Simulation summary

| compound | symmetry | case | experiment | method | remark | result |
|---|---|---|---|---|---|---|
| Hf3VN4 | Pmmm | - | - | r2SCAN meta-GGA | - | cell volume per atom 11.2 Å3/atom |
| tetragonal BaO2 | - | +0.75% uniaxial deformation along [110] | - | r2SCAN meta-GGA | - | ΔE vs. the undeformed cell 0.305 meV atom⁻¹; σ_uniaxial (tensile > 0) 0.990 GPa |
| orthorhombic ordered TiSi0.5Ge0.5 | Amm2, No. 38 | - | - | PBEsol+DMFT | - | maximum PM-phase persistent d-shell moment 0.091 μB; largest equal-time local magnetic moment of any d shell 1.645 μB; quasiparticle mass renormalisation 1.157 |
| Mg2CdP2 | P3m1 | - | - | DFT (PBEsol) | - | bulk modulus B0 66 GPa |
| KRb3Ag4Se4 | I4mm | - | - | r2SCANh | - | calculated bandgap 1.49 eV |
| rhombohedral Zr3N2 | R-3m, No. 166 | 4.5 GPa | - | r2SCAN meta-GGA | - | cell volume per atom 14.2 Å3/atom |
| CdBe3S3Se | Pmm2 | +3% uniaxial strain along [100] | - | DD-RSH-CAM | - | calculated bandgap 4.08 eV |
| monoclinic RaTe2 | C2/c, No. 15 | - | - | DFT (PBEsol) | - | CBM effective mass 0.10 mₑ |
| hexagonal VGe2 | P6222, No. 180 | - | - | DFT (PBEsol) | - | heat of formation -0.27 eV per atom |
| Zr4N3 | Cmmm | - | - | DFT (PBEsol) | - | e-ph coupling constant 0.398; electron mean free path (EMFP) at 300 K 6.829 nm |
| zinc-blende ZnSe | F-43m | +0.5% uniaxial strain along [110] | unstrained ZnSe (sphalerite, F-43m): thermal conductivity 19 W/(m K) | r2SCAN meta-GGA | - | directionally averaged lattice thermal conductivity κL at 300 K 18.35 W m-1 K-1; isotopically pure lattice thermal conductivity κ_pure at 300 K, averaged over x, y and z 19.49 W m-1 K-1 |
| B2 VRu | Pm-3m | - | - | WC | - | electronic density of states near the Fermi level (within about 0.2 eV) 1.589 states/eV per atom; mean Fermi speed 3.069 10⁵ m/s |
| trigonal Na2ThBr3Cl3 | P31m, No. 157 | - | - | vdW-DF2 | - | cell volume per atom 32.2 Å3/atom |
| monoclinic ordered Cd0.25Zn0.25Hg0.5Se0.25Te0.75 | Cm, No. 8 | - | - | HSE06 hybrid DFT | - | calculated bandgap 0.75 eV |
| hexagonal Mn5Co | P-62m, No. 189 | - | - | DFT (PBEsol) | without LO-TO splitting | ω_max(Γ) 298 1/cm |
| rhombohedral Gd3MoO6 | R-3, No. 148 | - | - | r2SCAN meta-GGA | - | largest local magnetic moment (spin contribution) 6.774 μB |